Calculated properties

Compound; Case; Method; Longest C–N bond in the adsorbed species [Å]
Al(iPr-amd)(CH3) adsorbed on Al/Cu-terminated θ-CuAl2(101); iPr-amd: N,N'-diisopropylacetamidinate; rev-vdW-DF2; 1.51